First-principles data

According to r²SCAN+rVV10, initially adsorbate-free CoSi2(111) with an outermost Si-Co-Si trilayer, bearing 3.6 adsorbed S atoms per nm² (1.10 nm² slab cell) (remark: a rebuilt layer, which a real surface needn't reach; from a provisional projection) has a mean ICOHP in the starting surface of the cobalt–silicon back bonds that remain intact, surface Co subsequently bonded to 1 added S of -2.01 eV and a mean ICOHP per intact Co–Si back bond in the modified surface, surface Co carrying 1 added S of -1.91 eV.